First-principles data

the dipolar dissociation (DD) channel e⁻ + SnF<sub>4</sub>(CO) → F⁻ + [SnF<sub>3</sub>(CO)]⁺ + e⁻ (gas phase) was studied in B2GP-PLYP-D3(BJ)//ωB97X-D3(BJ) (remark: not checked against measurements), where its minimum energy thermochemically required for the reaction at 0 K equals 10.07 eV. Within PBE0-D3(BJ)//ωB97X-D3(BJ), the gas-phase dissociative electron attachment e⁻ + BMe2(OSiMe3) → BMe(OSiMe3)⁻ (rearranged) + CH3 (remark: not checked against measurements) is found to have a minimum energy thermochemically required for the reaction at 0 K of 3.01 eV. Within CCSD(T)//ωB97X-D3(BJ), the gas-phase dissociative ionization e⁻ + GeMe(OMe) → GeMe⁺ + OCH3 + 2 e⁻ (remark: not checked against measurements) is found to have a minimum energy thermochemically required for the reaction at 0 K of 10.95 eV. the gas-phase DEA channel CH<sub>2</sub>NH<sub>2</sub> + e⁻ → NH<sub>2</sub> + CH<sub>2</sub>⁻ (parent molecule: aminomethyl radical) was studied in PBE0-D3(BJ)//ωB97X-D3(BJ) (remark: not checked against measurements), where its minimum energy thermochemically required for the reaction at 0 K equals 3.83 eV. Within ωB97M-V//ωB97X-D3(BJ), the gas-phase dissociative electron attachment e⁻ + LaEtCl2 → LaCl2 + C2H5⁻ (remark: not checked against measurements) is found to have a minimum energy thermochemically required for the reaction at 0 K of 3.05 eV. the gas-phase dissociative electron attachment e⁻ + CrCp2 → CrCp⁻ + Cp was studied in PBE0-D3(BJ)//ωB97X-D3(BJ) (remark: not checked against measurements), where its minimum energy thermochemically required for the reaction at 0 K equals 2.78 eV. free-electron attachment to gas-phase Au(CO) producing the atomic gold anion and neutral CO was studied in CCSD(T)//ωB97X-D3(BJ) (remark: not checked against measurements), where its minimum energy thermochemically required for the reaction at 0 K equals -1.74 eV. Within PBE0-D3(BJ)//ωB97X-D3(BJ), the Zr(OH)⁺ + Cl + 2e⁻ channel in electron ionization of gaseous ZrCl(OH) (remark: not checked against measurements; a ground state's spin is unsure) is found to have a minimum energy thermochemically required for the reaction at 0 K of 11.35 eV. the gas-phase dissociative ionization e⁻ + AuMe(PF3) → AuMe + PF3⁺ + 2 e⁻ was studied in ωB97M-V//ωB97X-D3(BJ) (remark: not checked against measurements), where its minimum energy thermochemically required for the reaction at 0 K equals 12.84 eV. the gas-phase electron-impact dissociative ionization CH<sub>3</sub>CCl<sub>3</sub> + e⁻ → CH<sub>3</sub>⁺ + CCl<sub>3</sub> + 2e⁻ (parent molecule: 1,1,1-trichloroethane) was studied in B2GP-PLYP-D3(BJ)//ωB97X-D3(BJ) (remark: this method's mean absolute error is over its lab check's limit), where its minimum energy thermochemically required for the reaction at 0 K equals 13.35 eV. the gas-phase ion-pair formation e⁻ + Pt(CO)4 → Pt(CO)3⁻ + CO⁺ + e⁻ was studied in B2GP-PLYP-D3(BJ)//ωB97X-D3(BJ) (remark: not checked against measurements), where its minimum energy thermochemically required for the reaction at 0 K equals 13.43 eV. the gas-phase dissociative ionization e⁻ + SnH2(AsH3) → SnH(AsH3)⁺ + H + 2 e⁻ was studied in r2SCAN-D4//ωB97X-D3(BJ) (remark: not checked against measurements), where its minimum energy thermochemically required for the reaction at 0 K equals 9.18 eV.